First-principles data

1. NaLi2N3C3O3 [Cm]: PBE mean interatomic distance between sodium and its 6 nearest neighbouring atoms 2.464 angstrom, mean interatomic distance between lithium and its 6 nearest neighbouring atoms 2.306 angstrom
2. NaLiCO3 [C2/m]: PBE mean interatomic distance between sodium and its 6 nearest neighbouring atoms 2.385 angstrom, mean interatomic distance between lithium and its 6 nearest neighbouring atoms 2.350 angstrom
3. Cs4Ba5Na3 [Amm2]: LDA mean interatomic distance between sodium and its 6 nearest neighbouring atoms 3.962 angstrom
4. Na2LiRh3O6 [C2/m]: PBE mean interatomic distance between sodium and its 6 nearest neighbouring atoms 2.353 angstrom, mean interatomic distance between lithium and its 6 nearest neighbouring atoms 2.319 angstrom
5. Na3Li3CdBr8 [C2/m]: PBEsol mean interatomic distance between sodium and its 6 nearest neighbouring atoms 2.879 angstrom, mean interatomic distance between lithium and its 6 nearest neighbouring atoms 2.821 angstrom
6. CsRb6Na5O12 [Pmm2]: r2SCAN mean interatomic distance between sodium and its 6 nearest neighbouring atoms 2.503 angstrom